DFT results

r2SCAN+rVV10 run on La6Sb3AsP2 in C2/m finished: bulk elastic modulus = 66 GPa
r2SCAN run on monoclinic ZrTiNi2Sn2 in #6 finished: bulk elastic modulus = 134 GPa
r2SCAN run on ThSn2 in Cmcm finished: bulk elastic modulus = 76 GPa
r2SCAN run on monoclinic V8MoRu2 in #12 finished: bulk elastic modulus = 234 GPa
r2SCAN run on monoclinic Sr3Pd2Al4 in #12 finished: bulk elastic modulus = 49 GPa
r2SCAN run on EuCuSF in P4/nmm finished: bulk elastic modulus = 77 GPa
r2SCAN run on tetragonal B2AsP in #115 finished: bulk elastic modulus = 155 GPa
r2SCAN run on Mg8RhGa2 in C2/m finished: bulk elastic modulus = 53 GPa
r2SCAN run on HfCo4Ge6 in I-42m finished: bulk elastic modulus = 153 GPa
r2SCAN run on cubic NiAlCr4S8 in #216 finished: bulk elastic modulus = 95 GPa
r2SCAN run on hexagonal SrMg3Ag2 in #191 finished: bulk elastic modulus = 43 GPa
r2SCAN run on hexagonal Ba2ZnGe3 in #194 finished: bulk elastic modulus = 47 GPa
r2SCAN run on TiNi6In in P4/mmm finished: bulk elastic modulus = 192 GPa
r2SCAN run on hexagonal Ca2RuSn3 in #194 finished: bulk elastic modulus = 74 GPa
r2SCAN run on tetragonal Pd3Cu4Ag in #139 finished: bulk elastic modulus = 161 GPa
r2SCAN+rVV10 run on BiO(IO3) in Pca21 finished: bulk elastic modulus = 68 GPa